Computed values

We ran HSE06 on the (010) surface of SrVO2(PO4) in P21/c (ending in O over Sr, O and O, from the bulk band edges) and found that its EA is 3.71 eV.
When a (100)-oriented orthorhombic La₅CuTi₂O₇S₅ surface in Pnma (S-terminated, with O beneath, from the bulk band edges) is calculated with r2SCAN, the EA is 3.26 eV.
When a (110)-oriented surface of monoclinic yttrium titanium oxide (Y₂Ti₂O₇) in C2/m (O-terminated, with O and Y beneath, from the bulk band edges) is calculated with r2SCAN, the EA is 2.76 eV.
We ran HSE06 on the (110) surface of Cu2ZnSiTeSe3 in Cm (ending in half a plane of Zn over Te, from the bulk band edges) and found that its EA is 3.54 eV.
When the (001) surface of SrAu2SiSe4 in I222 (ending in 2 Se over SrAu2Si, from the bulk band edges) is calculated with r2SCAN+rVV10, the EA is 4.51 eV.
When a (010)-oriented columbite NiNb₂O₆ surface (terminated by 6 O, with Ni beneath, from the bulk band edges) is calculated with r2SCAN+U, the EA is 5.08 eV.
We ran r2SCAN on a (01-15)-oriented surface of rhombohedral barium calcium vanadium oxide (BaCa₂V₂O₈) in R-3 (O-terminated, with O and O beneath, from the bulk band edges) and found that its EA is 3.33 eV.
When a (100)-oriented tetragonal CuInSiS₄ surface in I-4 (terminated by half a plane of S, with S beneath, from the bulk band edges) is calculated with HSE06, the EA is 4.45 eV.
When the (001) surface of Ba2In5P5 in Pnma (ending in Ba2InP over InP, In and P, from the bulk band edges) is calculated with HSE06, the EA is 2.25 eV.
We ran HSE06 on the (010) surface of Cu2CdGeSe3S in Cm (ending in half a plane of CuSe over CdGeSeS, from the bulk band edges) and found that its EA is 4.97 eV.
We ran r2SCAN+U on a (001)-oriented surface of monoclinic strontium nickel indium oxide (Sr₃NiInO₆) in C2/c (terminated by half a plane of Ni, with O beneath, from the bulk band edges) and found that its EA is 4.15 eV.
When a (011)-oriented surface of orthorhombic barium titanium oxide (BaTi₄O₉) in Pmmn (BaO-terminated, with O beneath, from the bulk band edges) is calculated with r2SCAN, the EA is 2.66 eV.
When a (100)-oriented surface of monoclinic lanthanum copper manganese selenide (LaCuMnSe₃) in P2₁/m (Se-terminated, with Mn, Se and La beneath, from the bulk band edges) is calculated with r2SCAN, the EA is 4.58 eV.
We ran r2SCAN+rVV10 on a (001)-oriented surface of monoclinic silver indium gallium telluride (AgInGa₄Te₈) in C2 (Te-terminated, with AgGa beneath, from the bulk band edges) and found that its EA is 5.05 eV.
When a (001)-oriented surface of orthorhombic holmium copper sulfide (HoCuS₂) in Pnma (Cu-terminated, with half a plane of S and 2 Ho beneath, from the bulk band edges) is calculated with HSE06 (remark: 4f levels left out), the EA is 3.46 eV.
We ran r2SCAN+U+rVV10 on a (01-13)-oriented CdI2-type VI₂ surface (I-terminated, with V beneath, from the bulk band edges) and found that its EA is 2.77 eV.